Calculations on P on Al's site in alpha-Al2O3 (R-3c) (net spin 0 μB at charge 0 and 1 μB at charge -1) with HSE06 (remark: from an extrapolated curve; such values missed their lab check) yield an E_rel (q = -1, from the q = 0 geometry) of 3.65 eV and a Huang–Rhys factor in charge state -1, starting from the geometry of charge state 0 of 74.
Calculations on interstitial oxygen in amorphous InGaZnO4 (at a site where it rests at charge 0 as a peroxide ion, with O bonded to Ga at 1.95 Å, In at 2.29 Å, and O bonded to Ga at 1.90 Å, Zn at 1.97 Å) with r2SCAN (remark: a learned potential made the glass; not checked against measurements, and a related check on crystals missed; one site in one model) yield a (2-/0) CTL above the VBM of 0.75 eV.